Simulation summary

Task: estimate the PBEsol ΔSCF on r2SCAN+rVV10 geometries result for a Ti atom (in C4H12N2Ti; bonded to 2 N, and to 3 O of the surface) of the adsorbed product of the step O-H* + O-Ti(NMe2)3* → (O)2Ti(NMe2)2* + HNMe2 (earlier: Ti(NMe2)4 binds at O-H and loses NMe2 as HNMe2) on hydroxylated anatase TiO2 (001) facet with 4.7 singly coordinated OH groups per nm² (coverage 0.78 per nm²) (remark: its lab check passed, but had no case like this; the real surface's full reconstruction is left out; its calibration, in a metal, may not carry over; the product may have lower forms; less sure for a transition metal in a compound).
Answer: Ti 2p3/2 binding energy (referenced to the vacuum level of the adsorbate-free surface, calibrated to one measured line) 461.99 eV

Q: What does PBEsol ΔSCF on r2SCAN+rVV10 geometries give for a surface Ti atom (bonded to 5 N, and to Cl of the adsorbate; 0.1 Å below the adsorbate-free surface's top heavy atom; one of 3 alike) beside intact adsorbed SiHCl3 on clean (100) surface of TiN (coverage 0.86 per nm²) (remark: its lab check passed, but had no case like this; its calibration, in a metal, may not carry over; at best metastable, as a reacted form is lower)?
A: The BE(Ti 2p3/2) relative to the Fermi edge with single-line experimental calibration is 454.74 eV.

Task: estimate the PBEsol ΔSCF on r2SCAN+rVV10 geometries result for a surface Ti atom (bonded to 4 Si, and to O of the adsorbate; 0.2 Å above the adsorbate-free surface's top heavy atom) beside reacted O3 (split into 3 × O (on Si and Ti)) on bare C54-TiSi2(001) (coverage 0.64 per nm²) (remark: its lab check passed, but had no case like this; the thin slab distorts; the surface is metastable, as it has a lower form; its calibration, in a metal, may not carry over; other products may be lower).
Answer: BE(Ti 2p3/2) relative to the Fermi edge with single-line experimental calibration 454.42 eV

Task: estimate the HSE06 ΔSCF on r2SCAN+rVV10 geometries result for a Ti atom (in Cl3Ti; bonded to 3 Cl, and to 2 O of the surface) of the adsorbed product of the step O-H* + TiCl4 → O-TiCl3* + HCl on hydroxyl-covered monoclinic HfO2(-111) with OH densities of 2.3 nm⁻² (terminal) and 2.3 nm⁻² (bridging) (coverage 0.76 per nm²) (remark: its lab check passed, but had no case like this; its calibration, in a metal, may not carry over; the product may have lower forms; less sure, as electrons probably drifted into a level that the hole pulls down; less sure for a transition metal in a compound).
Answer: Ti 2p3/2 binding energy (referenced to the vacuum level of the adsorbate-free surface, calibrated to one measured line) 462.76 eV

Task: estimate the HSE06 ΔSCF on r2SCAN+rVV10 geometries result for a Ti atom (in C3H11HfO6Ti; bonded to 4 O) of the adsorbed product of the step Hf-O-H* + Ti(OMe)4 → Hf-O-Ti(OMe)3* + MeOH (earlier: HfCl4 binds at O-H and loses Cl as HCl, then H2O replaces the grafted group's Cl with OH, releasing HCl (three times)) on hydroxylated α-cristobalite SiO2(101) (single silanols, 4.9 OH/nm²) (coverage 0.61 per nm²) (remark: its lab check passed, but had no case like this; its calibration, in a metal, may not carry over; the product may have lower forms; less sure for a transition metal in a compound).
Answer: Ti 2p3/2 binding energy (referenced to the vacuum level of the adsorbate-free surface, calibrated to one measured line) 463.55 eV

Task: estimate the r2SCAN ΔSCF result for a Ti atom (bonded to 5 N at 1.94 to 2.12 Å; 4.1 Å from the defect's centre; 0.3 Å into the electrode from the electrode's outer plane) at H on O's site (2.6 Å into the amorphous HfO2 from the electrode's outer plane) in a stack of amorphous HfO2 sandwiched between TiN(001) electrodes with 5.2 additional O atoms/nm² (remark: atoms' shifts narrowly missed their lab check; one small model of the interface; the stack has a lower, rebuilt form; atoms move off their sites).
Answer: Ti 2p3/2 XPS peak position in binding energy (EF = 0, calibrated to one measured peak) 455.34 eV and Ti 2p XPS peak shift on the binding-energy scale, measured from the mean position inside the defect-free electrode 0.28 eV

Task: estimate the r2SCAN ΔSCF result for a Ti atom (bonded to 3 N at 2.05 to 2.14 Å, 1 O at 2.19 Å and 1 Hf at 3.46 Å; in the electrode's outer plane that the polarization points away from) in a stack of orthorhombic Hf0.5Zr0.5O2 capacitor with TiN(111) electrodes (remark: atoms' shifts narrowly missed their lab check; one small model of the interface; the stack's own moments are left out).
Answer: Ti 2p3/2 XPS peak position in binding energy (EF = 0, calibrated to one measured peak) 454.68 eV and shift in Ti 2p binding energy from its average over the electrode's interior titanium atoms -0.44 eV

Task: estimate the r2SCAN ΔSCF on r2SCAN+rVV10 geometries result for a Ti atom (bonded to 4 Br, and to 4 Ru of the surface) of intact adsorbed TiBr4 on Ru(0001) (clean surface) (coverage 0.99 per nm²) (remark: its lab check passed, but had no case like this; partly dissociated, with a bond stretched by over 18%; its calibration, in a metal, may not carry over; less sure for a transition metal in a compound).
Answer: BE(Ti 2p3/2) relative to the Fermi edge with single-line experimental calibration 454.42 eV